First-principles data

free-standing HfO2 slab (parent phase: tetragonal P42/nmc, orientation: (110), cation layers: 6), indexed with a = 3.6 Å, b = 3.6 Å, c = 5.2 Å, coverage of 2 HCl per 26 Å² on each surface by PBEsol on r²SCAN+rVV10 geometries (remark: not checked against measurements; it may have no barrier to the lower form; only metastable) => surface energy (mean of both faces, relative to the crystal and free HCl at 0 K) 0.0 J/m2, energy relative to the bulk monoclinic (P21/c) phase and free HCl at 0 K 133.4 meV per cation